{"formula": "bulk AlF3", "sg": "R-3c", "case": "etch reaction AlF3(s) + 2 CH3CN(g) → AlF3(CH3CN)2(g)", "xc": "rev-vdW-DF2//r2SCAN+rVV10", "remark": "only r2SCAN+rVV10 has a lab check's verdict", "overall reaction energy, normalised to the number of atoms removed [eV]": 1.10}
{"formula": "wurtzite GaN", "sg": "P63mc", "case": "Ni on Ga's site, net spin 3 μB at charge 0 and 2 μB at charge -1", "xc": "DD-r2SCAN + one-dimensional multiphonon theory with HSE06 coupling", "remark": "from an extrapolated curve; such values missed their lab check badly, and real capture can be far faster", "direct nonradiative multiphonon electron capture cross section at T = 300 K, initial charge state 0 [cm²]": 3.4e-22}
{"formula": "baddeleyite-type HfO2", "case": "H(i)–Al(Hf) center, q = -1, S = 1/2, approximately C1 symmetry", "xc": "HSE06 hybrid DFT", "remark": "this charge is never the stable one", "sum of Al atomic spin populations [electrons]": 0.00, "sum of H atomic spin populations [electrons]": 0.01, "sum of Hf atomic spin populations [electrons]": 0.64, "sum of O atomic spin populations [electrons]": 0.35}
{"formula": "amorphous In-Ga-Zn oxide (In:Ga:Zn = 10:1:1)", "case": "O atom (bonded to 4 In; 3.03 Å from the defect) at an O vacancy holding one H (charge +1; as H on metal; the missing O was bonded to 3 In; nearest metals In at 1.8 Å, In at 2.2 Å, In at 2.3 Å, In at 3.2 Å and In at 3.6 Å)", "xc": "LAK on r2SCAN geometries", "remark": "such values missed their lab check; a learned potential made the glass", "¹⁷O C_Q [MHz]": -1.25}
{"formula": "fluorinated rutile TiO2(110), with 5.2 terminal F and 5.2 bridging F per nm²", "case": "etch step *TiF2 + *O + HF(g) + HF(g) → *TiF2-F + *O-H + HF(g) (HF splitting its H-F bond over TiF2 and O, with a second HF as the proton's relay), at a site where one Ti atom starts bonded to O at 1.86, O at 1.90, O at 1.90, O at 2.02, F at 1.97, F at 1.97 Å, 1.15 nm² cell", "xc": "RPBE//r2SCAN+rVV10", "remark": "not checked against measurements; a better way to the gas may need less; sensitive to the slab's thickness; the surface is metastable, as it has a lower form", "effective activation energy E_a,eff (largest uphill climb from any state to a later one, desorption included) [eV]": 1.73}
{"formula": "neutral Na atom interacting with a neutral Ni atom in vacuum", "case": "lowest electronic state found, relative to the separated-atom limit", "xc": "scalar-relativistic r2SCAN", "remark": "not checked against measurements", "interatomic potential energy U(r) at r = 0.15 Å [eV]": 10416.8, "interatomic potential energy U(r) at r = 0.2 Å [eV]": 5932.3, "interatomic potential energy U(r) at r = 0.25 Å [eV]": 3755.0, "interatomic potential energy U(r) at r = 0.3 Å [eV]": 2511.2, "interatomic potential energy U(r) at r = 0.35 Å [eV]": 1684.7, "interatomic potential energy U(r) at r = 0.4 Å [eV]": 1159.9}
{"formula": "amorphous InGaZnO4", "case": "O atom (bonded to 1 Ga and 2 Zn; to 1 Ga and 3 Zn without the defect; 1.98 Å from the defect) at interstitial H (charge -1; as a hydroxyl; nearest metals Ga at 2.5 Å, Ga at 2.5 Å, Zn at 2.6 Å, Zn at 3.0 Å and In at 3.3 Å)", "xc": "r2SCAN meta-GGA", "remark": "not checked against measurements; a learned potential made the glass; it may ionize in a larger cell; metals trap two of the electrons, and in HSE06 such forms are almost never as stable as charge +1; includes a lasting rearrangement of the glass; without the cell's charged background, about 0.2 eV higher per unit of positive charge; with the core hole its sign may differ", "initial-state O 1s binding energy relative to the average for oxygen in the defect-free film [eV]": -0.01, "defect-induced initial-state shift in the O 1s binding energy of the same atom [eV]": -0.72}
{"formula": "4H-SiC", "case": "C(i) defect, 4H polytype, charge +1, spin 1/2, about C1 symmetry, nucleus: Si with 4 C at 1.82 to 1.87 Å, 1.82 Å from the atom with the most spin", "xc": "DD-PBE0 on HSE06 geometries", "remark": "the isotropic part lacks core polarization", "²⁹Si a_iso [MHz]": -28.4, "anisotropic HF interaction constant b for ²⁹Si (defined by A∥ = a + 2b) [MHz]": -3.96}
{"formula": "F interstitial at the asymmetric Σ75 (3 -4 0)/(2 -11 10) grain boundary in fcc Cu (misorientation 52.2°)", "case": "MLIP stability rank 21/62 (rank 1 most stable), solute coverage 1.04 atoms/nm²", "xc": "RPBE", "remark": "not checked against measurements; the solute changed the boundary's structure; may depend on the cell's size", "energy of segregation from the most favorable bulk Cu site (negative for exothermic segregation) [eV]": -0.55}
{"formula": "Ge dangling bond back-bonded to three Ge atoms near the SiO2/Ge(001) interface", "case": "0.7 Å into the Ge from interface 1, total charge 0, reaction: Ge• + H2O → Ge-OH + H", "xc": "r2SCAN+rVV10", "remark": "one path at one site in one model; a route with other bond changes is lower; the released atom ends up bonded, not free; an end point may not be fully relaxed; more than one step, with one saddle converged; not checked against measurements", "ΔE_TS vs. DB⁰ + H2O(g) [eV]": 1.48}
{"formula": "dissociation step *CH3C → *CH3 + *C on the (111) facet of Ni", "xc": "rev-vdW-DF2", "remark": "not checked against measurements", "ΔE_rxn (species adsorbed separately) [eV]": 1.00}
{"formula": "Co_2/TaC(100) (clean surface)", "case": "most stable isomer lying flat on the surface", "xc": "r2SCAN+rVV10", "remark": "its magnetic state differs between methods", "min. d(Co–Co), intracluster [Å]": 2.28, "nearest-neighbor distance to a surface C atom [Å]": 1.82, "Σq_Bader over the cluster atoms [e]": -0.08, "Hirshfeld-partitioned net spin moment on the supported cluster [μ_B]": 3.6, "E_adh (vs. isolated cluster at its as-adsorbed geometry, positive if bound) [eV]": 5.24}
{"formula": "an extra Mo atom in amorphous Ta2O5", "case": "charge +1, Fermi level at mid-gap, mean over cells' lowest sites", "xc": "HSE06 on r2SCAN geometries", "remark": "not checked against measurements; a learned potential made the glass", "dissolution energy with respect to a free Mo atom [eV]": -4.23}
{"formula": "oxidation of the Si–Ge bond in the SiGe cluster model Si(SiH3)2(OH)-GeH3 by H2O2 in aqueous solution", "case": "3 additional explicit water molecules, 1 M etchant, stepwise oxidation", "xc": "r2SCAN-D4/SMD//B3LYP-D4", "remark": "this method missed its lab check; ωB97M-V's barriers for Ge and SiGe are far above those from measured etch rates", "largest free energy barrier at 25 °C measured from the reactants or any preceding minimum [kJ/mol]": 63.5, "per-bond log10 TST rate (rate in s⁻¹) for 1 M etchant at T = 25 °C": 1.7}
{"formula": "nitrogen incorporated in place of oxygen in an amorphous oxide of In, Ga and Zn in the atomic ratio 1:1:2", "case": "O site originally coordinated by three Zn (1.93, 2.01, 2.11 Å) and one In (2.08 Å)", "xc": "r2SCAN meta-GGA", "remark": "a learned potential made the glass; not checked against measurements, and a related check on crystals missed; the RPA puts such levels lower in energy; one site in one model", "trap depth E_c − E_t (+1/-1) [eV]": 0.44}
{"formula": "organosilicate glass (SiCOH) with one methyl group to each Si (modelled as Si22C22O33H66)", "case": "reaction Si-CH3 + H2 → Si-H + CH4 of one molecule with one Si-CH3 bond, at one 1.85 Å bond picked for a low transition state, with the attacked Si bonded to 2 O and 2 C, and the leaving C to 3 H and 1 Si at angles of 111°, 111° and 113° to the bond", "xc": "r2SCAN+rVV10", "remark": "this method missed its lab check on reaction energies; the glass is a bond-switching model", "ΔE_rxn (vs. free molecule + empty glass, by-product removed to the gas phase, negative = favourable) [eV]": -0.01}
{"formula": "gas-phase dissociation SiMe(CF3)⁻ → Si(CF3) + CH3⁻", "xc": "ωB97M-V//ωB97X-D3(BJ)", "remark": "not checked against measurements", "energy change on dissociation at 0 K [eV]": 4.56}
{"formula": "amorphous SiO2 with 4.1 OH/nm²", "case": "reaction [C2H2N3]* + Hf(NMe2)4 → NMe2* + [C2H2N3]Hf(NMe2)3 (Hf(NMe2)4 = tetrakis(dimethylamido)hafnium) at a full inhibitor layer of 1,2,4-triazole (bound by triazole + OH* → C2H2N3* + H2O; 3.4 per nm²), cell footprint 1.45 nm², gas pressure set to 10 Pa", "xc": "transition-state theory on ωB97M-V//r2SCAN+rVV10", "remark": "not checked against measurements; from a constrained structure, not a true saddle; one patch of a glass that a learned potential made; the slab has a lower form; with estimated vibrations", "Arrhenius parameter E_a for the rate constant from the adsorbed state at 250 °C [eV]": 0.78, "log10(k/s⁻¹) from the adsorbed state at 250 °C": 5.6, "log10(k_−1/s⁻¹) for the reverse step at 250 °C": -1.2, "log10 of the reaction probability at 250 °C": -5.5}
{"formula": "W adatom on free-standing tetravacancy graphene (missing one C and its 3 nearest neighbours)", "case": "in its adsorbed configuration", "xc": "r2SCAN+rVV10", "net atomic charge of W from Bader analysis [e]": 1.56, "local magnetic moment on the W atom from Hirshfeld partitioning [μ_B]": 1.54, "M_tot [μ_B]": 1, "nearest-neighbor W–C distance [Å]": 2.06}
{"formula": "Mo", "sg": "Im-3m, no. 229", "case": "atomic Cl adsorbate on the (110)-oriented surface, unreconstructed vicinal (5 4 -1) surface, steps along [1-11], terrace width 11.5 Å, one Cl atom per 8.1 Å of step length", "xc": "RPBE on rescaled PBEsol geometries", "remark": "not checked against measurements", "step-edge binding energy E_b (most favourable terrace site to most favourable step site, positive for attraction to the step) [eV]": 0.46, "step energy change Δβ per unit length (Cl moved from terrace to step) [meV/Å]": -55, "log10 of the step-to-terrace site occupancy ratio (most stable site of each, dilute Boltzmann estimate at 25 °C)": 7.7, "log10 of the step-to-terrace site occupancy ratio (most stable site of each, dilute Boltzmann estimate at 200 °C)": 4.9, "log10 of the step-to-terrace site occupancy ratio (most stable site of each, dilute Boltzmann estimate at 400 °C)": 3.4}
{"formula": "(110) facet of CoSi2, Co/Si-terminated, with adsorbed CH3", "case": "surface cell area 1.21 nm²", "xc": "rev-vdW-DF2", "remark": "a forced packing, past saturation", "WF at 13.2 per nm² [eV]": 3.93, "mean net charge per adsorbate from Bader analysis, coverage 13.2 per nm² [e]": -0.56}
{"formula": "CsCl-type InLa", "case": "r2SCAN lattice parameters and atomic positions", "xc": "LAK", "remark": "the lattice has imaginary phonons at 295 K in one or more functionals", "mean Fermi velocity v_F [×10⁵ m/s]": 7.03}
{"formula": "Si substituting for Co at the coincidence interface of B20 CoSi(001) with bcc Ta(110)", "case": "interfacial area of 1.15 nm² per antisite, 6:15 surface-cell matching, rotated 1°, strains of 2.7% and -3.2% applied to Ta", "xc": "DFT (PBEsol)", "remark": "the same calculation in r2SCAN missed its lab check; an idealized interface, with no sites tried inside the Ta; the interface was relaxed in a higher electronic state; the conductor would break within itself first", "Rice–Wang ΔW_sep per antisite atom, antisite on the CoSi fracture surface (negative = embrittling) [eV]": -0.39}
{"formula": "Ge in place of one Ti atom 1.8 Å below the Si-terminated C54-TiSi2(111) surface", "case": "axes a < b < c, Ge relaxes off the site", "xc": "RPBE on rescaled rev-vdW-DF2 geometries", "remark": "the same calculation in rev-vdW-DF2 missed its lab check on pure metals; the clean surface is partly reconstructed", "ΔE_sub (Ge from Ge(s), Ti to Ti(s)) [eV]": 2.90, "segregation energy relative to the equivalent site 4.7 Å below the surface (negative if this site is favored) [eV]": -1.30}
{"formula": "the aqueous oxidation of the Si-H bond of SiH(SiH3)2-H (a cluster model of silicon) by Br2", "case": "3 further explicit waters, etchant at 1 mol/L, one-step oxidation", "xc": "LC-ωPBE-D3(BJ)/SMD//B3LYP-D4", "remark": "this method missed its lab check; the change with temperature is unreliable; rough, as its top isn't a saddle", "per-bond log10 TST rate (rate in s⁻¹) for 1 M etchant at T = 80 °C": 5.4}
{"formula": "InAs (F-43m) with 6.25% of the In atoms replaced by Tl (1.1×10²¹ cm⁻³)", "case": "ordered doping with neutral centers, lattice parameters constrained to undoped r2SCAN+rVV10 values, excluding spin-orbit coupling", "xc": "TASK on r2SCAN geometries", "remark": "not checked against measurements", "doping-induced valence band edge shift (aligned at the host cores) [eV]": 0.031, "VBM spectral weight [%]": 99, "Tl character of the VBM [%]": 1.9, "CBM energy of the doped crystal relative to the pristine CBM, after alignment at the host cores [eV]": -0.107, "spectral weight P_Km(k) of the conduction band edge state [%]": 98, "Tl share of the CB edge [%]": 6.3}
{"formula": "protolytic ligand substitution of IrF6(g) with (CH3)3CNH2(g) that produces Ir((CH3)3CNH)F5(g) and releases HF(g)", "xc": "PW6B95-D3(BJ)//ωB97X-D3(BJ)", "remark": "the same calculation in ωB97M-V missed its lab check on activation energies; strong spin-orbit coupling is left out", "activation enthalpy ΔH‡ at 298 K for the doublet pathway from isolated reactants [kJ/mol]": 34.8}
{"formula": "H-terminated Si(111) with one H per top-layer Si atom", "case": "etch step (*Si)SiH2F → *SiF + SiH2(g) (SiH2 leaving), 1.15 nm² surface cell", "xc": "RPBE//r2SCAN+rVV10", "remark": "r2SCAN+rVV10 missed its lab check on barriers; a structure isn't fully relaxed; the products lie above the transition state; the saddle covers only part of the step", "effective activation energy E_a,eff (largest uphill climb from any state to a later one, desorption included) [eV]": 2.50}
{"formula": "the gas-phase reaction [SnH2]2 → 2 SnH2", "xc": "a collision-limit estimate on r2SCAN-D4//PBE0-D3(BJ)", "remark": "not checked against measurements", "upper bound on log10(k∞/s⁻¹) at 200 °C": -1.9, "upper bound on log10(k∞/s⁻¹) at 300 °C": 1.4, "upper bound on log10(k∞/s⁻¹) at 400 °C": 3.7}
{"formula": "amorphous indium gallium zinc oxide with an atomic ratio of In:Ga:Zn = 2:3:1", "case": "In atom (bonded to 5 O; 3.50 Å from the defect) at interstitial H (charge -1; as H on metal; nearest metals Ga at 1.6 Å, In at 2.2 Å, Ga at 3.0 Å, Zn at 3.0 Å and Ga at 3.3 Å)", "xc": "r2SCAN meta-GGA", "remark": "not checked against measurements; a learned potential made the glass; usually not the lowest form at this charge; includes a lasting rearrangement of the glass; without the cell's charged background, about 0.2 eV higher per unit of positive charge; with the core hole its sign may differ", "initial-state In 1s binding energy relative to the average for indium in the defect-free film [eV]": 0.51, "defect-induced initial-state shift in the In 1s binding energy of the same atom [eV]": 0.05}
{"formula": "reaction RhBr2(g) → RhBr(g) + Br(g)", "xc": "r2SCAN-D4//ωB97X-D3(BJ)", "remark": "not checked against measurements", "D_0 [eV]": 2.95}
{"formula": "β-Si3N4", "case": "v(N)–Si(N) center, charge +2, on the N site with 3 Si at 1.73 to 1.74 Å and the N site with 3 Si at 1.73 Å, atom: N with 4 Si at 1.86 to 1.92 Å, 1.9 Å from the defect", "xc": "HSE06 ΔSCF on r2SCAN geometries", "remark": "such values missed their lab check", "N 1s binding energy shift with respect to the corresponding site in the pristine bulk [eV]": 2.39, "N 1s binding energy minus its site-averaged value in the defect-free lattice [eV]": 2.09}